GaB3As4 (R3m, no. 160), at a pressure of 10 GPa | GGA-PBEsol | D(E) averaged from about 0.2 eV below to about 0.2 eV above EF 0.121 states/eV per atom
L12 TiPt3 (Pm-3m), -1% uniaxial strain along [111] | WC | D(E) averaged from about 0.2 eV below to about 0.2 eV above EF 0.435 states/eV per atom | avg. Fermi velocity vF 2.516 10⁵ m/s
Mn4Al3Si (P4/mmm, no. 123), +1.5% (001) biaxial strain | SCAN+rVV10 | D(E) averaged from about 0.2 eV below to about 0.2 eV above EF 0.706 states/eV per atom | spin polarization near EF -44.56 % | max. atomic spin moment ms 2.946 μ_B
NiBi2 (C2/m, no. 12), at a pressure of 1 GPa | SG4 | D(E) averaged from about 0.2 eV below to about 0.2 eV above EF 0.442 states/eV per atom
NbPt (Pmma) | LDA | D(E) averaged from about 0.2 eV below to about 0.2 eV above EF 0.818 states/eV per atom | avg. Fermi velocity vF 4.331 10⁵ m/s
Sc2PdCuAl4 (Amm2, no. 38), cell parameters taken from Y2PdCuAl4 | optB86b-vdW | D(E) averaged from about 0.2 eV below to about 0.2 eV above EF 0.369 states/eV per atom
LuZrN2 (R-3m, no. 166) | r2SCAN+D3(BJ)+SOC | D(E) averaged from about 0.2 eV below to about 0.2 eV above EF 0.230 states/eV per atom | avg. Fermi velocity vF 8.435 10⁵ m/s
Nb4VCN4 (P-6m2, no. 187) | r2SCAN-L | D(E) averaged from about 0.2 eV below to about 0.2 eV above EF 0.319 states/eV per atom
RhIn2 (P4/mmm, no. 123), cell parameters taken from CoIn2 | r²SCAN | D(E) averaged from about 0.2 eV below to about 0.2 eV above EF 0.407 states/eV per atom | avg. Fermi velocity vF 8.522 10⁵ m/s
NbMo2Se2Te4 (P3m1, no. 156), -1.5% (0001) biaxial strain | r²SCAN | D(E) averaged from about 0.2 eV below to about 0.2 eV above EF 0.508 states/eV per atom
ZrCu2Ga (P6_3/mmc, no. 194) | r2SCAN+SOC | D(E) averaged from about 0.2 eV below to about 0.2 eV above EF 0.420 states/eV per atom
AuAg2Sn2Sb (R-3m) | HSE | D(E) averaged from about 0.2 eV below to about 0.2 eV above EF 0.403 states/eV per atom